We ran TM on IrSi2 in C2/m, no. 12 (remark: doubtful: it includes the strain energy of another functional's geometry) and found that its E_f is -0.55 eV atom⁻¹.
We ran PET-OMat-S (machine-learned potential) on NbRh2 in Fd-3m, no. 227 and found that its incompressibility is 226 GPa.